- Y₂SSeH₂ in P3̄m1: G0W0+BSE index of refraction n at a wavelength of 589 nm accounting for electron-hole attraction 2.858
- CaO in F-43m: HSE06+BSE index of refraction n at a wavelength of 589 nm accounting for electron-hole attraction 1.894 [measured: CaO (lime, cubic, Fm-3m): refractive index 1.837 (at 589 nm)]
- chalcopyrite BeGeN₂, +2.4% biaxial (001) strain at constant perpendicular cell length: HSE06+BSE index of refraction n at a wavelength of 589 nm accounting for electron-hole attraction 2.359
- AlB₂N₃ in P3m1, uniaxial [112̄0] strain of -0.5%: HSE06+BSE index of refraction n at a wavelength of 589 nm accounting for electron-hole attraction 2.259